DFT results

Q: What does r2SCAN give for Ba<sub>2</sub>CdAl<sub>7</sub> in P-4m2, No. 115?
A: The real part of the dielectric function at 633 nm is 3.6 and the absorptive part ε<sub>2</sub> of the complex permittivity for 633 nm light is 33.